Calculated properties

Q: What does r²SCAN give for the (102) surface of Ca2HgZnS4 (I-42m)?
A: The specific surface energy is 0.43 J/m^2.

Q: What does r²SCAN+rVV10 give for the (30-2) surface of HgGa4Sb4Te (Cm)?
A: The specific surface energy is 0.57 J/m^2.

Q: What does r²SCAN+rVV10 give for the In$_{3}$SnI$_{5}$ (111) surface (P2$_{1}$2$_{1}$2$_{1}$, #19) (remark: perhaps lowered by a distortion)?
A: The specific surface energy is 0.23 J/m^2.

Task: estimate the r²SCAN result for the Hf$_{7}$N$_{8}$ (11-2) surface (P-1, #2).
Answer: specific surface energy 1.59 J/m^2

Task: estimate the r²SCAN+rVV10 result for the (110) surface of Ti3Cu2O (P4132).
Answer: specific surface energy 2.29 J/m^2

Q: What does r²SCAN+rVV10 give for the LiRuIn$_{2}$ (110) surface (Fm-3m, #225)?
A: The specific surface energy is 1.23 J/m^2.

Q: What does r²SCAN give for the KTbTe$_{4}$ (001) surface (P4/nbm, #125)?
A: The specific surface energy is 0.28 J/m^2.

Task: estimate the r²SCAN result for the Ta$_{2}$Be (111) surface (I4/mcm, #140).
Answer: specific surface energy 3.10 J/m^2